Calculated properties

At the r²SCAN level, ZrSi₆₃ in P4̄3m (spin polarization neglected) shows a volumetric mass density of 2.37 g/cm3 and a cohesive energy per atom of 4.65 eV/atom.
At the r²SCAN level, In₂Ga₄O₉ in P3̄c1 shows a volumetric mass density of 6.77 g/cm3, an energy relative to the most stable decomposition products of 49 meV/atom and a cohesive energy per atom of 4.71 eV/atom.
At the r²SCAN level, Cr₈Se₁₃ in P1̄ shows a volumetric mass density of 5.56 g/cm3, an energy relative to the most stable decomposition products of 12 meV/atom, a cohesive energy per atom of 3.68 eV/atom and a Fermi-level density of states of 0.32 per eV per atom.
According to r²SCAN, delta-TaN has a volumetric mass density of 15.24 g/cm3, a cohesive energy per atom of 7.33 eV/atom and a Fermi-level density of states of 0.365 per eV per atom. In the lab, TaN (Fm-3m) shows a density of 15.6 g/cm³ (δ, fcc). In the lab, TaN (hexagonal, P-62m) shows a cohesive energy of 7.8 eV per atom (atomization enthalpy at 298 K, thermochemical cycle).